First-principles data

Task: estimate the B3LYP result for Cs2Hg3I8 (Cm) (remark: it relaxed far from the starting structure).
Answer: calculated least direct gap 3.10 eV